Simulation summary

## gaseous BCl2(SMe), name: dichloro(methanethiolato)borane
ωB97X-D3(BJ) results
E_ZPE: 1.267 eV
lowest harmonic frequency: 110 cm-1
highest normal-mode frequency (harmonic): 3192 cm-1

## Si(111), with one Cl on each top Si atom, then modified (Cl replaced by F: 7.8 per nm²), recoil ejection of SiF from the surface, kick along the outward normal to the group SiF as a whole, which has 3 Si-Si bonds to the surface and whose Si lies 1.61 Å below the highest atom, 1.15 nm² cell at 0 K, one trajectory after a recoil of 7.584 eV
r2SCAN molecular dynamics results
vertical displacement of SiF at 118.43 fs: 3.55 angstrom

## bond scission in a free GeH2(OH) molecule to form GeH2 and OH
r2SCAN-D4//ωB97X-D3(BJ) results
remark: not checked against measurements
D_0: 3.29 eV

## single Mo adatom on the Ru(0001) surface alloy with 25 at.% Cu in the outermost layer
r2SCAN+rVV10 results
remark: not checked against measurements; the program warned about an electronic state; the slab's magnetism may be an artefact; the added element's arrangement is assumed
hopping barrier along the easiest diffusion direction: 1.331 eV

## isolated system of one neutral krypton atom and one neutral tantalum atom, spin treatment: unrestricted, state: lowest found
scalar-relativistic Hartree-Fock results
remark: unlike r2SCAN's
2M_S at R = 3 Å: 5

## an isolated pair of neutral Mg and I atoms, lowest electronic state found, head-on collision, by centre-of-mass energy
scalar-relativistic PBE0 results
remark: not checked against measurements
distance of closest approach r0 at E = 1 eV: 1.953 angstrom
distance of closest approach r0 at E = 3 eV: 1.848 angstrom
distance of closest approach r0 at E = 10 eV: 1.634 angstrom
distance of closest approach r0 at E = 30 eV: 1.353 angstrom
distance of closest approach r0 at E = 100 eV: 1.027 angstrom
distance of closest approach r0 at E = 300 eV: 0.782 angstrom

## beta-Ga2O3 [C2/m], Hf on Ga's site next to interstitial H, charge 0, at a 6-fold site of Ga, Cs symmetry, local vibrational mode: the 3rd highest of 3
DFT (r2SCAN) results
Δω_harm (H→D at the defect): -304.5 cm-1
H/D wavenumber ratio in the harmonic approximation on deuteration of the defect: 1.361

## amorphous In-Ga-Zn oxide (In:Ga:Zn = 5:1:6), O atom (bonded to 3 In and 1 Zn; 3.18 Å from the defect) at an O vacancy (charge +2; the missing O was bonded to 1 In and 3 Zn; nearest metals Zn at 2.0 Å, In at 2.3 Å, Zn at 2.4 Å, Zn at 2.5 Å and In at 3.6 Å)
HSE06 on r2SCAN geometries results
remark: such values missed their lab check; a learned potential made the glass
¹⁷O QCC (C_Q): 2.76 MHz